formula  symmetry  case  method  remark  result
La6As2SbBi3  C2/m  (010) biaxial strain, ε = -1%  PET-MAD-S 1.6 (machine-learned potential)  -  cell volume per atom 33.4 Å3/atom
In3Al2N4Sb  R3m  -  SevenNet-l3i5 (machine-learned potential)  -  cell volume per atom 16.8 Å3/atom
Sr3PtIn3Sn2  P-62m  +1% [0001] uniaxial strain, lateral dimensions fixed  r²SCAN  -  density of states within about 0.2 eV of the Fermi energy 0.374 states/eV per atom
AuAgC4P4  P2/c  -  GGA-PBEsol  -  CBM effective mass 0.61 m_e
SrCa3Ru2Ga2  Cm  -  HSE03  -  calculated energy gap 0.00 eV
1T-HfTe2  P-3m1  +1.6% uniaxial strain along [11-20]  r²SCAN+D3(BJ)  -  average lateral strain -0.333 %
Cd2HgZnS4  R3m  -  r²SCAN  -  calculated energy gap 0.97 eV
TiSnTaS6  P3m1  uniaxial [11-20] strain of +0.5%  r²SCAN  -  density of states within about 0.2 eV of the Fermi energy 0.309 states/eV per atom
Pb2HfO4  I4/mmm  with the lattice vectors of Ba2HfO4  HSE  -  calculated direct band gap 2.782 eV
CsK2Au3Sb2  R-3m  -  GGA-PBEsol  -  k (193 nm) 1.396
ZrS3  P21/m  uniaxial [001] strain of -0.75%  rev-vdW-DF2  -  CBM effective mass 0.80 m_e
Ca8BiSbTe4Br2  C222  -  vdW-DF-cx  doubtful: it includes the strain energy of another functional's geometry  E_f -1.66 eV per atom
W3Sn  Pm-3n  -  HSE  -  E_f 0.40 eV per atom
Ga5AlP2As4  Pmm2  under +1.8% shear between [010] and [001]  optB88-vdW  -  calculated direct band gap 0.907 eV
CuPbF6  P3  -  GGA-PBEsol  -  magnetic moment 0.03 Bohr magnetons per atom
ZnHF  Pmn21  with the lattice vectors of MgHF  HSE  -  calculated energy gap 3.28 eV